SnSe2 [Pa-3] was studied in rSCAN (remark: doubtful: it includes the strain energy of another functional's geometry), where its energy relative to the I4/mcm structure equals -16.91 meV/atom.